Calculated properties

With DFT-PBEsol, we obtain for Ru2RhCo2 (R3m) an a of 2.607 Å, a unit-cell edge length c of 31.28 Å, a crystallographic density D_x of 11.44 g/cm3, a mean nearest-neighbour (NN) spacing of 2.540 Å and a smallest interatomic separation of 2.525 Å.
Calculations on Ti3Cu2Al (010) (Pmmn) (16.7 Å thick film) with DFT-PBE yield a density of states N(E) averaged over approximately E_F ± 0.2 eV of 0.782 states/eV per atom.